Simulation summary

When the junction formed by annealing 30 nm of Ge containing 4×10²⁰ cm⁻³ Ga over a background doping of 1×10¹⁸ cm⁻³ P for 60 s at 700 °C is calculated with VASP (LDA), the active doping level at the surface is 32.6 10¹⁹ cm⁻³.

When 45 nm of Si with 1×10²¹ cm⁻³ P on 2×10¹⁷ cm⁻³ B, after 0.001 s at 1250 °C with 2 times the interstitials is calculated with r²SCAN solubility by mass action in a pair-diffusion simulation, the active doping level at the surface is 33.8 10¹⁹ cm⁻³.

We ran r²SCAN solubilities by mass action, with pair-diffusion equations on 60 nm of Ge with 4×10¹⁹ cm⁻³ As on 1×10¹⁷ cm⁻³ Al, after 0.03 s at 800 °C and found that its active doping level at the surface is 2.93 10¹⁹ cm⁻³.